DFT results

## O_i defect in amorphous Ga-Zn oxide, cation ratio Ga:Zn = 2:1, at a site where it rests at charge 0 as a peroxide ion, with O bonded to Ga at 1.96 Å, Zn at 2.02 Å, and O bonded to Zn at 1.98 Å, Ga at 1.98 Å
HSE06 hybrid DFT results
remark: a learned potential made the glass; not checked against measurements, and a related check on crystals missed; one site in one model; includes a lasting rearrangement of the glass
transition level ε(0/2-) measured from the VBM: 1.47 eV

## monoclinic hafnium oxide (space group P21/c, No. 14), pair made of strontium substituting for hafnium and an oxygen monovacancy, on the O site with 3 Hf neighbours at a mean 2.08 Å, net spin 1 μB at charge +1 and 0 μB at charge 0
HISS results
remark: one charge is never the lowest (negative U); the host itself traps this carrier about as well; this method missed its lab check
transition level ε(1+/0) measured from the VBM: 1.02 eV
transition level ε(1+/0) measured down from the CBM: 5.56 eV

## zinc selenide, rhodium substituting for zinc
DD-RSH-CAM results
remark: less sure for a partly filled d or f shell
transition level ε(1+/0) measured from the VBM: 0.28 eV
transition level ε(1+/0) measured down from the CBM: 2.80 eV
transition level ε(0/1-) measured from the VBM: 2.22 eV
transition level ε(0/1-) measured down from the CBM: 0.86 eV

## 1T-HfS2 (space group P-3m1), Co on Hf's site
HSE06 hybrid DFT results
remark: less sure for a partly filled d or f shell; this method missed its lab check
transition level ε(0/1-) measured from the VBM: 0.38 eV
transition level ε(0/1-) measured down from the CBM: 1.48 eV
transition level ε(1-/2-) measured from the VBM: 0.71 eV
transition level ε(1-/2-) measured down from the CBM: 1.15 eV

## tellurantimony (antimony telluride), barium substituting for antimony
DD-RSH-CAM + a hydrogenic model with r2SCAN's band mass results
remark: an unsure finite-size correction; spin-orbit coupling matters here, and is left out; this method missed its lab check
transition level ε(0/1-) measured from the VBM: 0.00 eV
transition level ε(0/1-) measured down from the CBM: 0.28 eV

## zinc oxide, iridium substituting for zinc, net spin 0 μB at charge +3 and 1 μB at charge +2
HSE06 hybrid DFT results
transition level ε(3+/2+) measured from the VBM: 0.72 eV
transition level ε(3+/2+) measured down from the CBM: 1.83 eV

## 3R-molybdenum disulfide, iridium substituting for molybdenum
HSE06 hybrid DFT results
remark: spin-orbit coupling matters here, and is left out; less sure for a partly filled d or f shell; a charge may not be stable
transition level ε(1-/2-) measured from the VBM: 1.25 eV
transition level ε(1-/2-) measured down from the CBM: 0.04 eV

## cubic boron arsenide, nickel substituting for boron, in its lowest form at each charge
HSE06 hybrid DFT results
remark: not checked against measurements
transition level ε(1-/2-) measured from the VBM: 1.63 eV
d(ET − EV)/dp, -1/-2 level: -3 meV/GPa
d[EC − ε(-1/-2)]/dP: -4 meV/GPa

## rutile MgF2 (space group P42/mnm), Au on Mg's site
HSE06 hybrid DFT results
remark: spin-orbit coupling matters here, and is left out; less sure for a partly filled d or f shell; the host's gap may be too narrow
transition level ε(1+/0) measured from the VBM: 2.99 eV
transition level ε(1+/0) measured down from the CBM: 6.48 eV
transition level ε(0/1-) measured from the VBM: 5.37 eV
transition level ε(0/1-) measured down from the CBM: 4.10 eV
transition level ε(1-/3-) measured from the VBM: 8.33 eV
transition level ε(1-/3-) measured down from the CBM: 1.14 eV

## Fe interstitial in a-Si3N4, mean over cells' lowest sites
r2SCAN+rVV10 on r2SCAN geometries results
remark: not checked against measurements; a learned potential made the glass; the guest binds to a flaw of the glass in some cells; charge or spin leaves the guest in some cells; an electronic state is unsure
transition level ε(1+/0) measured from the VBM: 1.51 eV
transition level ε(0/1-) measured from the VBM: 2.21 eV

## InAl3As4 (indium aluminum arsenide) (space group P-43m, No. 215), gold substituting for aluminum, an ordered alloy
DD-RSH-CAM results
remark: spin-orbit coupling matters here, and is left out; less sure for a partly filled d or f shell
transition level ε(1-/2-) measured from the VBM: 1.19 eV
transition level ε(1-/2-) measured down from the CBM: 1.07 eV

## 4H-silicon carbide, pair made of gallium substituting for silicon and gallium substituting for silicon, in its lowest form at each charge
r2SCAN meta-GGA results
remark: the spin is unsure; not checked against measurements
transition level ε(0/1-) measured from the VBM: 0.27 eV
d(ET − EV)/dp, 0/-1 level: 2 meV/GPa
d[EC − ε(0/-1)]/dP: 0 meV/GPa